DFT results

Formula, Space group, Case, Theory, Remark, Result
Cd3 S1 Se5 Zn3, P3m1, -, MACE-MPA-0+D3(BJ) (machine-learned potential), -, lowest zone-centre optic mode frequency (negative when imaginary) 19.99 cm-1
HgSnN2, P-6m2, -, vdW-DF, doubtful, DOS(EF) 0.344 states/eV per atom
C1 O8 Si2 Sn1, C2, under biaxial strain of -1.5% in the (010) plane, GGA-PBE, -, me* 0.65 m_0
As3 In1 Zn4, P4/mmm, -, PET-OMAD-S (machine-learned potential), without LO-TO splitting, top zone-centre optical mode 214 cm-1
WMoAl10, P312, +2% uniaxial strain along [11-20], revPBE+SOC, -, DOS near EF (about ±0.4 eV) 0.199 states/eV per atom
Cd4 Se1 Te3, P3m1, "+2% (0001) biaxial strain, out-of-plane dimension fixed", bond-order (force field), -, strain energy 7.226 meV atom⁻¹; mean in-plane stress σ∥ (positive = tensile) 1.733 GPa
Se2 Sn1 Te2 Zr1, -, two-dimensional structure, LDA, doubtful, work function Φ 5.20 eV
Ti4Co5Ni, P4/mmm, +1% biaxial strain in the (110) plane, GGA-PBE, -, net magnetic moment μ 0.20 μ_B/atom